r²SCAN gives Zr₄GaB in P4/mcc, no. 124 a near-Fermi-level density of states (DOS, window half-width ≈ 0.4 eV) of 0.996 states/eV per atom.
r²SCAN+rVV10 gives WSnSSe₂Te in P3m1, no. 156 a near-Fermi-level density of states (DOS, window half-width ≈ 0.4 eV) of 0.182 states/eV per atom.